diffusion of Zr along the Cu(111)–Ru(0001) coincidence boundary, domain matching at 13:12 surface unit cells, 16.1° twist, Ru carrying strains of -2.7% and -2.7% | DFT (PBEsol) (remark: the same calculation in r2SCAN missed its lab check; an idealized interface) | energy barrier for migration along [-101] of the pair formed by Zr on a Cu site and a Cu vacancy 1.10 eV | energy barrier for migration along [1-21] of the pair formed by Zr on a Cu site and a Cu vacancy 1.10 eV